Simulation summary

B3LYP-D4/C-PCM with no outer waters run on aqueous-phase [Ba(OH)2(H2O)6], distorted square antiprismatic, singlet finished: O-H bond length of the most positive H = 0.970 Å, zero-point energy = 425.6 kJ/mol, coordination number of Ba = 8
B3LYP-D4/C-PCM with no outer waters run on aqueous [Cu(C4H5NO4)(H2O)2], square pyramidal, doublet, ligand bound by 1 amine N and 2 carboxyl O; ligand, in any protonation state: L-aspartate finished: O-H bond length of the most positive H = 0.972 Å, zero-point energy = 395.4 kJ/mol, coordination number of Cu = 5
B3LYP-D4/C-PCM with no outer waters run on [Hf(C6H5O3)(OH)(H2O)4]²⁺ in aqueous solution, pentagonal bipyramidal, singlet, ligand bound by 1 carbonyl O and 1 phenolic O; ligand, in any protonation state: maltolate finished: O-H bond length of the most positive H = 0.972 Å, zero-point energy = 557.2 kJ/mol, coordination number of Hf = 7
B3LYP-D4/C-PCM with no outer waters run on Ge(C2H3O2)2(OH)4²⁻ ion in water solution, octahedral, singlet, ligand bound by 2 carboxyl O; ligand, in any protonation state: acetate finished: O-H bond length of the most positive H = 0.968 Å, zero-point energy = 409.3 kJ/mol, coordination number of Ge = 6
B3LYP-D4/C-PCM with no outer waters run on aqueous [PdBr(H2O)3]⁺, square planar, singlet finished: O-H bond length of the most positive H = 0.976 Å, zero-point energy = 202.6 kJ/mol, coordination number of Pd = 4
B3LYP-D4/C-PCM with no outer waters run on aqueous [Ce(C3H2O4)2(H2O)4]⁻, square antiprismatic, doublet, ligand bound by 4 carboxyl O; ligand, in any protonation state: malonate finished: O-H bond length of the most positive H = 0.971 Å, zero-point energy = 526.2 kJ/mol, coordination number of Ce = 8
B3LYP-D4/C-PCM with no outer waters run on aqueous [Cu(C3H4N2)2(OH)(H2O)2]⁺, square pyramidal, doublet, ligand bound by 2 ring N, protonated at ring N ×2; ligand, in any protonation state: pyrazole finished: O-H bond length of the most positive H = 0.972 Å, zero-point energy = 546.0 kJ/mol, coordination number of Cu = 5
B3LYP-D4/C-PCM with no outer waters run on [Ru(C3H4N2)3(H2O)3]³⁺ in aqueous solution, octahedral, doublet, ligand bound by 3 ring N, protonated at ring N ×3; ligand, in any protonation state: imidazole finished: O-H bond length of the most positive H = 0.973 Å, zero-point energy = 789.6 kJ/mol, coordination number of Ru = 6
B3LYP-D4/C-PCM with no outer waters run on TiF2(OH)3(H2O)²⁻ ion in water solution, geometry: octahedral, multiplicity: 2 finished: O-H bond length of the most positive H = 0.970 Å, zero-point energy = 165.3 kJ/mol, coordination number of Ti = 6